DFT results

With rev-vdW-DF2, we obtain for Ge4SSe2Te (Pm) (remark: doubtful) an average electron effective mass of 0.23 m₀. With mBJ, we obtain for Sr2HfTiO6 (No. 87) (remark: doubtful) an average electron effective mass of 1.08 m₀. Calculations on La2YLuO6 (Pm) (-2.4% uniaxial strain along [010]) with PBE (remark: doubtful) yield an average electron effective mass of 1.35 m₀. Calculations on Cd2Zn2Se2TeS (No. 157) with PBE+D3(BJ) yield an average electron effective mass of 0.09 m₀. With r²SCAN, we obtain for SnC (No. 186) ((0001) biaxial strain, ε = +2%) an average electron effective mass of 0.08 m₀. Calculations on BaPbSn2O6 (P4/mmm) with PBEsol yield an average electron effective mass of 0.23 m₀. Calculations on β-Ge3N4 (No. 176) ((0001) biaxial strain, ε = +1.5%) with PBEsol yield an average electron effective mass of 0.22 m₀. With PBE, we obtain for Cd7S6Se (R3m) an average electron effective mass of 0.10 m₀. Calculations on Sc2AlN3 (No. 164) (-1.2% [0001] uniaxial strain) with PBE yield an average electron effective mass of 0.31 m₀. With PBEsol, we obtain for MgCdSn2O6 (No. 146) (P = 5 GPa) an average electron effective mass of 0.23 m₀. With r²SCAN, we obtain for HfZrGe2O8 (No. 3) (applied [010]–[001] shear of +2.25%) an average electron effective mass of 0.50 m₀. With PBE, we obtain for natrite (Na2CO3) an average electron effective mass of 0.61 m₀. Calculations on a 2D slab of ordered W0.5Mo0.5S2 with GFN1-xTB (tight binding) yield an average electron effective mass of 0.50 m₀. Calculations on ordered Ge0.5Si0.5C (No. 187) ([0001] axis strained by +1%, remaining dimensions unchanged) with PBEsol+D3(BJ)-ATM yield an average electron effective mass of 0.36 m₀. Calculations on GeSi6C7 (No. 160) (constrained to the SnSi6C7 lattice) with PBEsol yield an average electron effective mass of 0.42 m₀. With PBE, we obtain for BiAsCr2O6 (No. 146) an average electron effective mass of 0.93 m₀. Calculations on rocksalt SrSe (No. 225) with PBE yield an average electron effective mass of 0.40 m₀. With rev-vdW-DF2, we obtain for ScGe2SbTe5 (No. 156) (remark: doubtful) an average electron effective mass of 0.26 m₀. With PBEsol, we obtain for 2H-CuGaO2 (P63/mmc) an average electron effective mass of 0.44 m₀. Calculations on Se (No. 152) with PBE yield an average electron effective mass of 0.09 m₀. With LDA, we obtain for MgAl2HfO6 (R32) an average electron effective mass of 0.48 m₀. Calculations on ordered In0.5Al0.5Sb (No. 160) ((0001) biaxial strain, ε = +0.75%) with PBEsol yield an average electron effective mass of 0.03 m₀. Calculations on ordered Mg0.4Zn0.6O (No. 44) ((010) biaxial strain, ε = -1.5%) with PBEsol yield an average electron effective mass of 0.24 m₀. With r²SCAN, we obtain for Hg6Se3TeS2 (P2) an average electron effective mass of 0.37 m₀. With PBEsol, we obtain for PbHgSe2 (No. 156) an average electron effective mass of 0.16 m₀. Calculations on Pb2BiTaO6 (No. 225) with LDA yield an average electron effective mass of 0.32 m₀. Calculations on Na2Be3S4 (No. 187) with PBE+D3 yield an average electron effective mass of 0.57 m₀. With PBE+D3(BJ), we obtain for ordered GaSe0.5S0.5 (No. 156) (+1% [11-20] uniaxial strain) an average electron effective mass of 0.17 m₀. With PBEsol, we obtain for BeCd3S3Se (R3m) an average electron effective mass of 0.13 m₀. Calculations on BaCaMg4P4 (No. 10) (+3% equibiaxial strain in (100), other strain components zero) with PBE+D3 (remark: doubtful) yield an average electron effective mass of 0.34 m₀. With PBEsol, we obtain for Li4InVO6 (No. 8) (remark: doubtful) an average electron effective mass of 4.27 m₀. With mBJ, we obtain for t-ZrO2 ((100) biaxial strain, ε = -3%) an average electron effective mass of 0.97 m₀.